compound; space group; method; E_form [eV per atom]
Ni2GaS4; Fd-3m; OFR2; -0.51
In2B3N3P2; R3m; rev-vdW-DF2; 0.06
Rh3Zn; Imm2; MACE-MPA-0 (machine-learned potential); -0.16
WPt7; I4/mmm; r2SCAN meta-GGA; -0.15
HfAuSiAs; P4/nmm; MACE-MPA-0 (machine-learned potential); -0.38
BaPt; P63/mmc; DFT (PBEsol); -0.74
Sr2P2O2Se3; C2/m; HSE06 hybrid DFT; -1.51
LuCuBi2; P4/nmm; SG4; -0.37
Hf2NbC2N; Imm2; PET-MAD-S 1.6 (machine-learned potential); -1.27
Zr3TiHf2Ge4; Amm2; r2SCAN meta-GGA; -0.81
GeHfS2Te2; P-3m1; rev-vdW-DF2; -0.51
Ti2W2C3; R-3m; r2SCAN meta-GGA; -0.36